Calculated properties

| compound | symmetry | case | measured | functional | remark | surface energy γ [J m⁻²] |
|---|---|---|---|---|---|---|
| rock-salt NaCl | - | (110) surface plane, 9.9 Å film | NaCl (Fm-3m): surface energy 0.3 J/m² (experimental) | DFT (LDA) | doubtful: it includes the strain energy of another functional's geometry | 0.44 |
| ordered W₀.₅Mo₀.₅ | Cmmm, orthorhombic | (010) surface plane, 4.5 Å film | - | PET-MAD-S 1.6 (machine-learned potential) | - | 3.14 |
| NiZrSi₂ | Pmn2₁, orthorhombic | (100) surface plane, 3.9 Å film | - | DFT-PBE | - | 1.46 |
| AuCoFe₂ | Pmmm, orthorhombic | (110) surface plane, 6.4 Å film | - | EAM (force field) | - | 1.44 |
| rock-salt VC | Fm-3m | (001) surface, 6.2 Å film | VC (Fm-3m): mean surface energy 1.35 J/m² | DFT-PBEsol | - | 1.52 |
| Sn₂CGe | P6₃mc, hexagonal | (10-10) surface plane, 13.5 Å film | - | PET-OMat-S (machine-learned potential) | - | 0.38 |
| WGeSi | Cmmm, orthorhombic | (010) surface plane, 8.1 Å film | - | PET-MAD-S 1.6 (machine-learned potential) | - | 1.61 |
| In3PAsSb | Imm2 | (010) surface, 4.4 Å film | - | DFT-PBE | doubtful: it includes the strain energy of another functional's geometry | 0.34 |